Simulation summary

crystal, space group, case, theory, remark, result, expt.
Ba2 Cu1 Hg1 S4, P4/mmm, "neutral copper monovacancy, 32 atoms/cell", DFT (PBE), doubtful, N(E) within ~0.4 eV of E_F 0.185 states/eV per atom, -
Hf1 N3 Ti2, P-3m1, "substitutional niobium on the hafnium site, 1 out of 4", DFT (PBE), -, N(E) within ~0.4 eV of E_F 0.391 states/eV per atom, -
Co2B, I4/mcm, "C substituting for B, 25% C", DFT (PBEsol), -, N(E) within ~0.4 eV of E_F 1.040 states/eV per atom; spin polarisation near the Fermi level -50.23 %; total magnetic moment per cell 7.847 μB; largest on-site spin moment 1.024 μB, -
Ge4 Nb1 Ti1, F222, -, DFT (PBE), -, N(E) within ~0.4 eV of E_F 0.368 states/eV per atom, -
Ga1 In1 Se2, P4/mmm, -, DFT (PBEsol), -, N(E) within ~0.4 eV of E_F 0.379 states/eV per atom, -
C1 Si3, Imm2, "substitutional boron on the silicon site (site 1 of 3), doped with 8.33% boron", DFT (r2SCAN), -, N(E) within ~0.4 eV of E_F 0.089 states/eV per atom, -
Ag2 Ni1 Sn1, P4/nmm, "neutral silver antisite on the tin site, 32 atoms/cell", DFT (PBEsol), -, N(E) within ~0.4 eV of E_F 0.469 states/eV per atom, -
Fe1 Ni1, R-3m, -, DFT (PBE), -, N(E) within ~0.4 eV of E_F 0.983 states/eV per atom; spin polarisation near the Fermi level -50.22 %; largest on-site spin moment 2.540 μB, "Fe0.5Ni0.5 (alloy, Fm-3m): ordered moment 2.54 μB (single crystal, for Fe, 300 K, disordered, neutron scattering)"
1T-NbS2, P-3m1, "neutral hydrogen interstitial, 27-atom supercell at +1% (0001) epitaxial strain", DFT (r2SCAN), -, N(E) within ~0.4 eV of E_F 0.349 states/eV per atom, -
As1 In2 Pt8, P4/mmm, -, DFT (r2SCAN), -, N(E) within ~0.4 eV of E_F 0.444 states/eV per atom, -
Au2 In3 Sb1, R3m, "neutral gold monovacancy (next to 7 In and 1 Sb), (0001) biaxial strain ε = +2% (indexed on the ordered crystal's axes), 24 atoms per cell", DFT (PBEsol), doubtful, N(E) within ~0.4 eV of E_F 0.369 states/eV per atom, -
N5 Ti3 Zr2, I4/mmm, -, rSCAN, -, N(E) within ~0.4 eV of E_F 0.395 states/eV per atom, -
In1 Li1 O1, P4/mmm, "ε_biaxial = -1.5%, strain plane (001) in the ordered-cell basis", DFT (LDA), -, N(E) within ~0.4 eV of E_F 0.164 states/eV per atom, -
C1 Hf1, I4/mmm, "neutral oxygen interstitial, 32-atom supercell at -0.8% (001) epitaxial strain", DFT (PBE), -, N(E) within ~0.4 eV of E_F 0.140 states/eV per atom, -
TiTaNbC3, P3m1, "P substituting for C (next to 3 Ta and 3 Ti), 16.7% P", WC, -, N(E) within ~0.4 eV of E_F 0.375 states/eV per atom, -
Ge3 Si2 Sn1, P3m1, "substitutional indium on the silicon site (site 2 of 2), 1 out of 8", DFT (LDA), -, N(E) within ~0.4 eV of E_F 0.131 states/eV per atom, -
Si6 Ta1 W2, C2/m, "neutral tungsten monovacancy, 27 atoms/cell", AM05, -, N(E) within ~0.4 eV of E_F 0.262 states/eV per atom, -
V2CoNiSi2, R3m, "neutral V-on-Si antisite (next to 1 Co and 3 Ni), 24-atom cell", LAK, -, N(E) within ~0.4 eV of E_F 0.315 states/eV per atom; spin polarisation near the Fermi level 47.59 %; total magnetic moment per cell 4.979 μB; largest on-site spin moment 1.902 μB, -
Hf5ZrTiN7, Cm, -, DFT (r2SCAN), -, N(E) within ~0.4 eV of E_F 0.317 states/eV per atom, -
Pd2 Si1, I4/mmm, "substitutional platinum on the palladium site, 1-in-16 doping, with +1.5% equibiaxial strain parallel to (001)", DFT (PBEsol), -, N(E) within ~0.4 eV of E_F 0.411 states/eV per atom, -
ScBC, P63/mmc, -, DFT (r2SCAN), -, N(E) within ~0.4 eV of E_F 0.137 states/eV per atom, -
HfTaSe4, P-3m1, "neutral Hf vacancy, 24-atom cell", optB88-vdW, -, N(E) within ~0.4 eV of E_F 0.626 states/eV per atom, -
O6 Ru1 Sn1 Sr2, I4/m, -, DFT (PBE), not the ground state, N(E) within ~0.4 eV of E_F 0.332 states/eV per atom; spin polarisation near the Fermi level -85.78 %; largest on-site spin moment 1.412 μB, -
As1 Sn3 Te7 Zr1, Cm, small pair separation, DFT (PBE), "doubtful: the cells may differ in a second way, such as a distortion that only some of them made, so their differences needn't come from the stated change", N(E) within ~0.4 eV of E_F 0.252 states/eV per atom, -
C1 Hf1 N1 Zr1, R3m, -, DFT (PBEsol), -, N(E) within ~0.4 eV of E_F 0.231 states/eV per atom, -
Co1 Ni1 Si6 Ti1, P3m1, "substitutional ruthenium on the cobalt site, 1 out of 4", DFT (PBE), -, N(E) within ~0.4 eV of E_F 0.330 states/eV per atom, -
Au, Fm-3m, "neutral N interstitial, 27-atom cell", DFT (PBE), doubtful, N(E) within ~0.4 eV of E_F 0.324 states/eV per atom, -
N3 Sc2 Ti1, Immm, -, DFT (PBE), -, N(E) within ~0.4 eV of E_F 0.242 states/eV per atom; Drude plasma energy ħω_p averaged over directions 4.897 eV; direction-averaged ρλ 13.25 10⁻¹⁶ Ω m²; energy relative to the composition-weighted average of TiN and ScN in their Fm-3m forms 3.023 meV atom⁻¹, -
Li1 Mg1 Pt4, P-6, -, DFT (PBEsol), -, N(E) within ~0.4 eV of E_F 0.532 states/eV per atom, -
Ag, Cmcm, -, DFT (PBEsol), -, N(E) within ~0.4 eV of E_F 0.265 states/eV per atom; Drude plasma energy ħω_p averaged over directions 9.078 eV; direction-averaged ρλ 8.249 10⁻¹⁶ Ω m², Ag (Fm-3m): plasma energy 9.01 eV
C1 Ge1 Si2, P6_3mc, "substitutional boron on the carbon site, 1 out of 8", revTPSS, -, N(E) within ~0.4 eV of E_F 0.148 states/eV per atom, -
Ga4Bi3Sb, I4mm, "S substituting for Bi (site 2 of 2), 1 in 12", DFT (LDA), -, N(E) within ~0.4 eV of E_F 0.332 states/eV per atom, -